Calculated properties

- cubic FeSi(110)/cubic ZrO2(110) interface: r2SCAN+rVV10 with HSE06 band edges valence offset (film less substrate) 3.05 eV, conduction offset (film less substrate) -0.487 eV
- hexagonal GaN(11-20)/cubic AlP(110) interface: r2SCAN+rVV10 with HSE06 band edges valence offset (film less substrate) -0.997 eV, conduction offset (film less substrate) -0.0628 eV
- trigonal SiO2(10-10)/tetragonal ScPO4(110) interface: r2SCAN+rVV10 with HSE06 band edges valence offset (film less substrate) 0.511 eV, conduction offset (film less substrate) 1.67 eV
- cubic SrF2(110)/antiferroelectric PbZrO3(100) interface, coincidence cell 2: r2SCAN+rVV10 with HSE06 band edges valence offset (film less substrate) -4.04 eV, conduction offset (film less substrate) 1.50 eV
- rhombohedral KTbS2(0001)/rhombohedral Al2O3(0001) interface: r2SCAN+rVV10 with HSE06 band edges (remark: 4f levels left out) valence offset (film less substrate) 2.65 eV, conduction offset (film less substrate) -2.40 eV
- cubic GaSb(110)/cubic SrO(100) interface: r2SCAN+rVV10 with HSE06 band edges valence offset (film less substrate) 2.23 eV, conduction offset (film less substrate) -1.93 eV
- orthorhombic SiSe2(010)/tetragonal AgInS2(110) interface: r2SCAN+rVV10 with HSE06 band edges valence offset (film less substrate) -0.329 eV, conduction offset (film less substrate) 0.874 eV
- orthorhombic SrCaSn(001)/hexagonal CdSe(0001)A interface: r2SCAN+rVV10 with HSE06 band edges valence offset (film less substrate) 1.86 eV, conduction offset (film less substrate) 1.02 eV
- trigonal CaMg2As2(0001)/cubic Xe(111) interface, coincidence cell 2: r2SCAN+rVV10 with HSE06 band edges valence offset (film less substrate) 4.38 eV, conduction offset (film less substrate) -0.748 eV
- P63/mmc InSe(0001) on I41/a BaMoO4(101): r2SCAN+rVV10 with HSE06 band edges valence offset (film less substrate) 1.25 eV, conduction offset (film less substrate) -3.15 eV
- Pnma Ca3SiO(110) on I4/mmm Bi2O2Se(112): r2SCAN+rVV10 with HSE06 band edges valence offset (film less substrate) 1.72 eV, conduction offset (film less substrate) 1.32 eV
- monoclinic ZrSe3(001)/tetragonal SnO2(100) interface: r2SCAN+rVV10 with HSE06 band edges valence offset (film less substrate) 3.06 eV, conduction offset (film less substrate) 1.15 eV
- tetragonal Bi2O2Te(112)/tetragonal SnO2(101) interface: r2SCAN+rVV10 with HSE06 band edges valence offset (film less substrate) 2.97 eV, conduction offset (film less substrate) 0.318 eV
- tetragonal SrHCl(001)/monoclinic In6S7(101) interface: r2SCAN+rVV10 with HSE06 band edges valence offset (film less substrate) -1.93 eV, conduction offset (film less substrate) 2.40 eV
- Fm-3m CaO(100) on I4/mmm Sr4P2O(001): r2SCAN+rVV10 with HSE06 band edges valence offset (film less substrate) -2.49 eV, conduction offset (film less substrate) 0.913 eV
- rhombohedral NaHoS2(10-14)/orthorhombic AgCuS(010) interface: r2SCAN+rVV10 with HSE06 band edges (remark: 4f levels left out) valence offset (film less substrate) 0.173 eV, conduction offset (film less substrate) 2.15 eV